crystal  symmetry  case  theory  remark  result
SiGe2P4  P21/m  -  PET-MAD-S 1.6 (machine-learned potential)  -  formation energy 0.2 eV/atom
LaAgOS (lanthanum silver oxysulfide)  P3m1  -1.6% (0001) biaxial strain  PBE  without LO-TO splitting  maximum zone-center phonon frequency (no LO-TO splitting) 286 1/cm
InGa2P3  Cmc21  uniaxial strain ∥ [100]: +1%  PBE  -  electron band mass 0.08 m0
Al8O8TeSe3  C2/m  5 GPa  PBEsol  -  maximum distance from O to its first-shell neighbors 1.914 Å; volume strain εV -3.706 %